First-principles data

1. Ti2WAl [Fm-3m], (110) surface, 6.7 Å film: r²SCAN (remark: doubtful: the average over energy may be far from the value at the Fermi level itself, and can even change the other way) average DOS within approximately ±0.2 eV of the Fermi level 1.023 states/eV per atom
2. tetragonal Zn2SnGeAs4 [I-4], silicon atom occupying a tin lattice site, substitution level 1/5: OFR2 (remark: doubtful: it includes the strain energy of another functional's geometry) substitution energy E_sub -0.01 eV
3. trigonal Ti2Sn2SSe7 [P3m1], neutral selenium self-interstitial, 36-atom cell, μi = μi(pure element): r²SCAN+rVV10+SOC (remark: doubtful: it includes the strain energy of another functional's geometry) formation energy E_f 1.68 eV
4. BaZnSe2 [P42/m]: HSE03+SOC calculated direct gap Eg,dir 2.655 eV
5. TlCdInBr6, (11-20)-oriented slab, around 10 angstroms thick, outermost bromine swapped out for iodine: GGA-PBEsol valence band maximum below the vacuum level 6.56 eV
6. cubic Y4PtGa12 [Im-3m]: BEEF-vdW average DOS within approximately ±0.4 eV of the Fermi level 0.256 states/eV per atom
7. tetragonal CsAgCl3 [I4/mmm], neutral silver monovacancy (6-fold site), 40-atom cell, μi = μi(pure element): SevenNet-l3i5 (machine-learned potential) formation energy E_f 1.47 eV
8. (1 1 0) cubic ZrAuGa surface [F-43m], 13.2 Å thick film: r²SCAN vacuum work function 3.96 eV